compound; functional; remark; density [g/cm³]; Young's modulus [GPa]; mean coordination of the cations; mean bond length [Å]; formation energy [eV/atom]
a-TiLaNbOx (Ti:La:Nb = 51:27:22); r2SCAN+rVV10; a learned potential made the glass; 4.872; 102; 6.26; 2.146; -3.37